DFT results

NaTl-type LiAl, biaxial ε_∥ = -1%, (001) plane by PBE → D(E) averaged from about 0.2 eV below to about 0.2 eV above E_F 0.176 states/eV per atom, average Fermi velocity 5.605 10⁵ m/s, intraband plasma frequency ω_p (isotropic average) 2.983 eV, in-plane Drude plasma frequency 2.873 eV, c-axis Drude plasma frequency 3.190 eV, ⟨ρλ⟩ (orientational average) 33.83 10⁻¹⁶ Ω m²
WSiC2 (space group P3m1) by PBEsol → lowest optical phonon frequency at Γ (imaginary shown as negative) 147.3 cm-1